Formula, Space group, Case, Functional, Result
Ag3MgAl3S7, No. 146, -, DFT-r2SCAN, ρ_calc 3.59 g/cc; E_hull (compound itself excluded from the hull) 63 meV atom⁻¹; cohesive energy 3.94 eV atom⁻¹
Ca2Si3O8, No. 14, -, DFT-r2SCAN, ρ_calc 2.83 g/cc; E_hull (compound itself excluded from the hull) 48 meV atom⁻¹; cohesive energy 6.32 eV atom⁻¹
UHf3C4, I-43m, -, DFT-r2SCAN, ρ_calc 12.91 g/cc; E_hull (compound itself excluded from the hull) 10 meV atom⁻¹; cohesive energy 7.75 eV atom⁻¹; density of states at the Fermi level 0.28 per eV per atom
TaBe2C2, P-3m1, -, DFT-r2SCAN, ρ_calc 8.66 g/cc; E_hull (compound itself excluded from the hull) 62 meV atom⁻¹; cohesive energy 6.54 eV atom⁻¹; density of states at the Fermi level 0.19 per eV per atom
Cu2Ti5O11, No. 2, nonmagnetic calculation, r2SCAN+U, ρ_calc 3.86 g/cc
TcSn15Ge31Si16O, No. 1, -, HSEsol, ρ_calc 5.06 g/cc; E_hull (compound itself excluded from the hull) 155 meV atom⁻¹
ordered Hf0.5Zr0.5I4, No. 3, -, DFT-r2SCAN, ρ_calc 4.83 g/cc; E_hull (compound itself excluded from the hull) 1 meV atom⁻¹; cohesive energy 3.28 eV atom⁻¹
W2Be3Si, No. 194, -, DFT-r2SCAN, ρ_calc 10.74 g/cc; E_hull (compound itself excluded from the hull) 24 meV atom⁻¹; cohesive energy 5.63 eV atom⁻¹; density of states at the Fermi level 0.26 per eV per atom